Calculated properties

Ni(CH2CHCH2)* → Ni(CH2CHCH)* + H* on the Al-terminated Ni2Al3(10-11) surface
functional: optB88-vdW//rev-vdW-DF2
remark: this method puts whole depositions too far uphill
ΔE of reaction with adsorbates at infinite separation: -0.06 eV